First-principles data

PBEsol run on MoCoNi₂ in #63 finished: ΔEf = -0.1 eV per atom
HSE06+D3 run on ordered BiSbS₀.₅Te₂.₅ in #10 finished: atomic volume = 32 Å³ per atom